DFT results

## bare (10-10) surface of wurtzite ZnO, reaction Zn(tfac)2* + 2 H* (on O) → Zn vacancy holding 2 H + Zn(tfac)2(g) (tfac = trifluoroacetylacetonate) at a top Zn atom (originally bonded to 3 O), 1.34 nm² cell
rev-vdW-DF2//r²SCAN+rVV10 results
remark: not checked against measurements; a state may be metastable; crowded by its periodic images
desorption energy of the etch product: 2.54 eV

## LaF3(0001), reaction La(DME)* + 3 F* → La vacancy + LaF3(DME)(g) (DME = 1,2-dimethoxyethane) at a top La atom (originally bonded to 9 F), 1.33 nm² cell
ωB97M-V//r²SCAN+rVV10 results
remark: not checked against measurements
desorption energy of the etch product: 6.22 eV

## MgCl2(10-14), reaction Mg(HCOO)2* → Mg vacancy + Mg(HCOO)2(g) at a top Mg atom (originally bonded to 5 Cl), 1.56 nm² cell
RPBE//r²SCAN+rVV10 results
remark: not checked against measurements
desorption energy of the etch product: 1.43 eV

## GaF3(01-12) at its fivefold site, reaction Ga(HCOO)3* → Ga vacancy + Ga(HCOO)3(g) at a top Ga atom (originally bonded to 5 F), 2.01 nm² cell
HSE06-D3(BJ)//r²SCAN+rVV10 results
remark: not checked against measurements; a state may be metastable
desorption energy of the etch product: 4.43 eV

## ZnF2(110), reaction Zn(C2H5)* + F* → Zn vacancy + ZnF(C2H5)(g) at a top Zn atom (originally bonded to 5 F), 1.65 nm² cell
RPBE//r²SCAN+rVV10 results
remark: not checked against measurements; a state may be metastable
desorption energy of the etch product: 0.08 eV

## α-AlF3(11-20) surface, reaction Al(Me2amd)* + 2 F* → Al vacancy + AlF2(Me2amd)(g) (Me2amd = N,N'-dimethylacetamidinate) at a top Al atom (originally bonded to 5 F), 1.39 nm² cell
r²SCAN+rVV10 results
remark: not checked against measurements
desorption energy of the etch product: 4.78 eV

## chlorinated monoclinic HfO2(-111), with 9.2 Cl per nm², reaction Hf(N2H4)* + 4 Cl* → Hf vacancy + HfCl4(N2H4)(g) at a top Hf atom (originally bonded to 4 O and 3 Cl), 1.31 nm² cell
r²SCAN+rVV10 results
remark: not checked against measurements; includes the strain of a crowded layer; may include a rearrangement of the surface
desorption energy of the etch product: 2.31 eV

## β-ZrF4(-111), reaction ZrCl* + 3 F* → Zr vacancy + ZrF3Cl(g) at a top Zr atom (originally bonded to 6 F), 1.80 nm² cell
r²SCAN+rVV10 results
remark: not checked against measurements
desorption energy of the etch product: 2.67 eV

## HfF4(100), reaction HfH2* + 2 F* → Hf vacancy + HfH2F2(g) at a top Hf atom (originally bonded to 6 F), 1.52 nm² cell
RPBE//r²SCAN+rVV10 results
remark: not checked against measurements
desorption energy of the etch product: 1.16 eV

## ZrO2(-111) (monoclinic, fluorinated surface, 18.0 F/nm²), reaction ZrBr4* → Zr vacancy + ZrBr4(g) at a top Zr atom (originally bonded to already come out onto the surface, 6.4 Å from its site, and has 6 F), in a rebuilt form of the surface, 1.33 nm² cell
RPBE//r²SCAN+rVV10 results
remark: not checked against measurements; a state may be metastable; includes a rearrangement of the surface; the surface has many rebuilt forms, and lower ones may exist; the surface is metastable, as it has a lower form
desorption energy of the etch product: 0.10 eV

## F-covered amorphous Al2O3 (7.2 F atoms/nm²), reaction Al(C2H5)2* + F* → Al vacancy + AlF(C2H5)2(g) at a top Al atom (originally bonded to 2 O and 2 F), 1.11 nm² cell
HSE06-D3(BJ)//r²SCAN+rVV10 results
remark: not checked against measurements; a state may be metastable; one patch of a glass that a learned potential made; the surface is metastable, as it has a lower form
desorption energy of the etch product: 2.89 eV

## fluorine-terminated bixbyite-type In2O3(111) with a F surface density of 3.4 nm⁻², reaction In(NMe2)2* + F* → In vacancy + InF(NMe2)2(g) at a top In atom (originally bonded to 3 O and 3 F), 1.78 nm² cell
r²SCAN+rVV10 results
remark: not checked against measurements; a state may be metastable
desorption energy of the etch product: 5.63 eV

## HfF4(100), reaction Hf(CH3COO)3* + F* → Hf vacancy + HfF(CH3COO)3(g) at a top Hf atom (originally bonded to 6 F), 1.52 nm² cell
rev-vdW-DF2//r²SCAN+rVV10 results
remark: not checked against measurements
desorption energy of the etch product: 4.23 eV

## β-Ga2O3(010) slab with a fluorinated surface holding 11.6 F per nm², reaction Ga(HCOO)2* + F* → Ga vacancy + GaF(HCOO)2(g) at a top Ga atom (originally bonded to 3 F and 2 O), 1.37 nm² cell
RPBE//r²SCAN+rVV10 results
remark: not checked against measurements; the surface is metastable, as it has a lower form
desorption energy of the etch product: 2.39 eV

## ScF3(100) at its sixfold site, reaction Sc(acac)2* + F* → Sc vacancy + ScF(acac)2(g) at a top Sc atom (originally bonded to 6 F), 1.62 nm² cell
HSE06-D3(BJ)//r²SCAN+rVV10 results
remark: not checked against measurements; a state may be metastable; crowded by its periodic images; includes a rearrangement of the surface; the vacancy's form may be peculiar to r2SCAN+rVV10
desorption energy of the etch product: 4.63 eV

## NiCl2(10-14), reaction Ni(OCH3)* + Cl* → Ni vacancy + NiCl(OCH3)(g) at a top Ni atom (originally bonded to 5 Cl), 1.44 nm² cell
RPBE//r²SCAN+rVV10 results
remark: not checked against measurements
desorption energy of the etch product: 1.27 eV

## LiF(100), reaction LiI* → Li vacancy + LiI(g) at a top Li atom (originally bonded to 5 F), 1.18 nm² cell
RPBE//r²SCAN+rVV10 results
remark: not checked against measurements
desorption energy of the etch product: 2.20 eV

## CoCl2(10-14), reaction Co(CH3)2* → Co vacancy + Co(CH3)2(g) at a top Co atom (originally bonded to 5 Cl), 1.49 nm² cell
RPBE//r²SCAN+rVV10 results
remark: not checked against measurements; its electronic state is in doubt
desorption energy of the etch product: 1.39 eV